When hexagonal As2O7Si (P63/m) is calculated with DFT (LDA), the calculated band gap is 3.03 eV. We ran DFT (LDA) on CdI2-type Cl2Mg (remark: without LO-TO splitting) and found that its highest optical phonon frequency at Γ is 357 cm⁻¹. We ran DFT (PBE) on orthorhombic HfO4Zr (Cmmm) and found that its ΔE_f is -3.48 eV per atom. When trigonal AgAu2In2 (P3m1) (+3% (0001) biaxial strain) is calculated with r2SCAN+D3(BJ) (remark: doubtful), the density of states within about 0.2 eV of the Fermi energy is 0.355 states/eV per atom. We ran GLLB-SC on trigonal Al2As2GaP (P3m1) (under 6 GPa pressure) and found that its calculated min. direct gap is 2.702 eV. We ran DFT (LDA) on orthorhombic BN (Fmm2) (+2.4% (010) biaxial strain) and found that its strain energy is 34.02 meV per atom and its average in-plane normal stress (+ tensile, − compressive) is 25.14 GPa. When hexagonal Al2B2N3Sb (P-6m2) is calculated with r2SCAN+rVV10, the ΔE_f is 2.09 eV per atom. We ran DFT (PBE) on L10 NiZn (P4/mmm) and found that its lowest zone-centre optic mode frequency (negative when imaginary) is 207.0 cm⁻¹. When monoclinic AlBGa2N4 (Cm) (under 4.5 GPa pressure) is calculated with DFT (r2SCAN), the calculated band gap is 2.21 eV. When trigonal Al2C2Hf3Ti (P-3m1) (+0.75% (0001) biaxial strain) is calculated with DFT (r2SCAN), the density of states within about 0.4 eV of the Fermi energy is 0.306 states/eV per atom, the strain energy is 1.922 meV per atom and the average in-plane normal stress (+ tensile, − compressive) is 2.546 GPa. When monoclinic InN2Sc (C2/m) is calculated with DFT (PBE) (remark: doubtful), the harmonic mean of the directional hole effective masses is 0.619 m0. We ran DFT (PBE) on orthorhombic Nb2Ni3Ta (Pmma) and found that its calculated gap between occupied and unoccupied bands at the sampled k-points (may overestimate the band gap, reported as 0 below 0.1 eV) is 0.00 eV. We ran DFT (PBE) on trigonal GaN2Y (P3m1) (remark: doubtful) and found that its direction-averaged optical dielectric constant is 7.449 and its long-wavelength refractive index n_∞ averaged over polarisation directions is 2.729. We ran DFT (r2SCAN) on rhombohedral GaO3Sc (R3m) (at the lattice parameters of GaAlO3) and found that its effective mass of electrons is 0.67 m0. We ran DFT (PBE) on monoclinic NbSe5Ta (Cm) (-1.5% uniaxial strain parallel to [001]) and found that its lattice parameter along the a axis is 10.15 Å, its unit-cell parameter b is 8.634 Å, its c-axis length is 6.592 Å, its D_calc is 5.056 g/cm3, its average nearest-neighbor distance ⟨d_NN⟩ is 2.401 Å and its shortest bond length from Ta to its first coordination sphere is 2.357 Å. We ran PET-OMat-S (machine-learned potential) on rhombohedral Cu3Pt2 (R-3m) ((11-20) biaxial strain, ε_∥ = +2%, ε_⊥ = 0) and found that its strain energy is 12.90 meV per atom and its average in-plane normal stress (+ tensile, − compressive) is 7.174 GPa.